Calculated properties

r²SCAN run on rhombohedral lanthanum aluminate (space group R-3c, #167), hydrogen interstitial, charge -1, Ci symmetry finished: mean H–La distance over 2 neighbors of the defect H atom in a 80-site cell with one k-point = 1.932 Å, net spin magnetic moment = 0 μ_B
rev-vdW-DF2 run on Al(CH₃)₂F on Al/Ru-terminated RuAl(110) (remark: some starts fell apart, so it may be short-lived) finished: nearest surface Ru distance from adsorbate Al = 2.51 Å, nearest-neighbor distance from adsorbate Al to surface Al = 2.74 Å, nearest surface Ru distance from adsorbate C = 2.32 Å, nearest surface Al distance from adsorbate F = 1.97 Å, r_max(Al–C), adsorbate-internal bonds = 2.17 Å, aluminum–fluorine bond length in the adsorbate = 1.83 Å
r2SCAN-D4//rev-vdW-DF2 run on sublimation 1/4 Tl4(OtBu)4(s) → TlC4H9O(g), molecular crystal, space group P-43n, 8 formula units per primitive cell (remark: the same calculation in rev-vdW-DF2 missed its lab check on differences between like compounds) finished: ΔE_sub (static, no vibrations) = 143.1 kJ mol⁻¹, subl. enthalpy (298 K, ΔE_static − 2RT approximation) = 138.1 kJ mol⁻¹
r²SCAN run on trinickel silicide (Ni₃Si) (space group Pm-3m, #221), iodine interstitial, most stable site, I takes a site of Si and pushes that atom out, I next to 12 Ni, host Ni/Si displaced off the lattice sites, I taken from I2 gas (remark: not checked against measurements; the lowest interstitial has a host atom off its site, which may take a high barrier to reach; the whole cell distorts with the interstitial, so it may depend much on the cell's size; the small cell strains the interstitial, raising its energy) finished: solution energy E_sol excluding zero-point energy = 7.89 eV, ZPE-corrected solution energy = 7.91 eV
r2SCAN+rVV10 run on a-Al₃O₃N, reaction Al-N + HCl → Al-Cl + H-N of one molecule with one Al-N bond, at one 1.87 Å bond picked for a low transition state, with the attacked Al bonded to 2 O and 2 N, and the leaving N to 4 Al at angles of 82°, 110° and 156° to the bond (remark: this method missed its lab check on reaction energies; a learned potential made the glass; other bonds change too; the search is unsure in glasses with a metal; the molecule falls apart with no barrier) finished: net reaction energy E_rxn (reference: molecule in vacuum and empty glass matrix, negative values favorable) = 0.22 eV
PBE0-D3(BJ)//ωB97X-D3(BJ) run on homogeneous gas reaction in which Mo(CH₂CHCHCH₂)₂ oxidatively adds SiH₂Cl₂ to afford Mo(CH₂CHCHCH₂)₂(SiH₂Cl)Cl (remark: the same calculation in ωB97M-V missed its lab check on activation energies) finished: enthalpy of the singlet transition state for step 2 of 2 relative to the separated reactants at 298 K = -107.1 kJ mol⁻¹
DD-PBE0 on HSE06 geometries run on gallium phosphide (GaP), copper incorporated on the gallium sublattice, charge -1, spin 1/2, about C1 symmetry, nucleus: P with 1 Cu at 2.30 Å and 3 Ga at 2.34 to 2.36 Å, 2.3 Å from the atom with the most spin (remark: the isotropic part lacks core polarization) finished: A_iso(³¹P) = 200 MHz, anisotropic part of the ³¹P hyperfine tensor, (A∥ − a_iso)/2 = 75.0 MHz
RPBE on r2SCAN geometries run on hafnium nitride (HfN) (space group Fm-3m, #225), N vacancy at the cation-centered (111) coherent twin boundary (remark: not checked against measurements; the reference site may not be converged) finished: E_seg at the site nearest the fault plane, negative for binding = -0.005 eV